DFT results

[DFT-PBEsol] B2 ruthenium monoaluminide: electron-phonon coupling constant λ = 0.359, conduction-electron mean free path at 300 K = 8.977 nm
[DFT (r2SCAN)] CaNiPd [Imma]: electron-phonon coupling constant λ = 0.209, conduction-electron mean free path at 300 K = 7.036 nm
[DFT (r2SCAN)] Ca2Cu3Ga [No. 8]: electron-phonon coupling constant λ = 0.406, conduction-electron mean free path at 300 K = 4.939 nm
[DFT (r2SCAN)] ZrHfAlC [P-3m1] (remark: doubtful): electron-phonon coupling constant λ = 0.264
[DFT-PBEsol] Be5Pd [No. 216]: electron-phonon coupling constant λ = 0.247, conduction-electron mean free path at 300 K = 12.17 nm
[DFT (r2SCAN)] Ti4AuIn3 [P4/mmm] (remark: doubtful: the k-mesh, or the interpolation on it, may be too coarse): electron-phonon coupling constant λ = 0.450
[DFT-PBEsol] TiMo2Si6 [C222]: electron-phonon coupling constant λ = 0.356, conduction-electron mean free path at 300 K = 5.434 nm
[DFT (r2SCAN)] HfNb3CN2 [No. 44]: electron-phonon coupling constant λ = 0.752, conduction-electron mean free path at 300 K = 3.342 nm
[DFT-PBEsol] ordered Mo0.375W0.625 [No. 5], on the lattice of Nb3W5: electron-phonon coupling constant λ = 0.335, conduction-electron mean free path at 300 K = 13.88 nm
[DFT (r2SCAN)] ScV2N2 [No. 71]: electron-phonon coupling constant λ = 0.414, conduction-electron mean free path at 300 K = 6.198 nm
[DFT-PBEsol] TiNi (nickel titanium) [No. 62], on the lattice of TiIr (remark: doubtful): electron-phonon coupling constant λ = 0.393, conduction-electron mean free path at 300 K = 2.307 nm
[DFT-PBEsol] Zr2MoAu [No. 225], on the lattice of Ti2MoAu: electron-phonon coupling constant λ = 0.440, conduction-electron mean free path at 300 K = 5.787 nm